DFT results

formula & symmetry & functional & reflectance (450 nm) [%] & reflectance (550 nm) [%] & reflectance (633 nm) [%] & reflectance (650 nm) [%] \\
\hline
Li$_{2}$BaCd$_{2}$Ge$_{2}$ & R$\bar{3}$m & DFT-r2SCAN & 42 & 42 & 46 & 47 \\